compound  system  method  remark  intrinsic activation barrier (referenced to the adsorbed reactants) [eV]  relative TS energy (separated reactants = 0) [eV]  activation energy of the reverse reaction [eV]  overall reaction barrier, taken as the greatest climb from any state to one after it [eV]
Cl-terminated α-cristobalite SiO$_{2}$(101) (4.9 Cl nm⁻²)  etch step (*O)2SiCl2 + HCl(g) → (*O)SiCl3 + *OH (HCl breaking the Si-O back bond; once the site has reacted with 1 HCl), cell area 1.63 nm²  rev-vdW-DF2//r2SCAN+rVV10  r2SCAN+rVV10 missed its lab check on barriers  1.47  1.35  0.45  1.47